DFT results

Fe2Rh3Cu [P-3m1], (10-10) surface, 10.8 Å film | DFT-r2SCAN | electron work function 4.45 eV
Co7Ag5Cu2 [No. 156] | DFT (LDA) | DOS within ~0.4 eV of EF 1.734 states/eV per atom | highest spin magnetic moment among all atomic sites 0.000 μB
Zr3RhCo2Ga3 [P-62m] | PET-OMat-S (machine-learned potential) | lowest q = 0 optical phonon frequency ν_opt (minus sign if imaginary) 109.5 cm⁻¹
RuIr2Cu2Al4 [I-4m2] | DFT-PBEsol | C33 200.5 GPa | C44 17.98 GPa | VRH Poisson's ratio 0.424 | longitudinal acoustic velocity (polycrystalline average) 4.634 km/s | speed of sound (shear waves, polycrystal) 1.684 km/s | Debye temperature derived from elastic moduli 227.8 K
Sc5GeSe5 [No. 2], neutral Ge_{Sc} center (site 3 of 3), 33-atom supercell, referenced to the pure elements | r²SCAN+rVV10 (remark: doubtful: it includes the strain energy of another functional's geometry) | ΔEf 4.02 eV
Ru2Ni3Al3Si2 [No. 38] | MACE-MPA-0 (machine-learned potential) | formation enthalpy -0.63 eV/atom
ordered W0.5Mo0.5Al [No. 99], neutral W_{Mo} center, 32-atom supercell, referenced to the pure elements | PET-OMat-S (machine-learned potential) | ΔEf 0.25 eV
Ca2Zn3 [No. 71], (100) face, film thickness 6.6 Å | BLYP | DOS within ~0.2 eV of EF 0.616 states/eV per atom
In3AlN3P [No. 156], (11-20) face, film thickness 5.3 Å | HSE12 | computed Eg 1.66 eV
BaAu2InBi [No. 119], Cd_{In} center, site fraction 1/5 | DFT-PBEsol | substitutional energy 0.17 eV
PtNiGe [P4/nmm], neutral Ni-on-Ge antisite, 24-atom cell | DFT-r2SCAN | DOS within ~0.4 eV of EF 0.411 states/eV per atom | DOS spin polarization near EF -34.75 % | total spin moment per cell 2.083 μB | highest spin magnetic moment among all atomic sites 0.982 μB
H4CuBO4Cl [No. 85], neutral V_{Cu} center, 44-atom supercell, referenced to the pure elements | r²SCAN+D3(BJ) | ΔEf 3.77 eV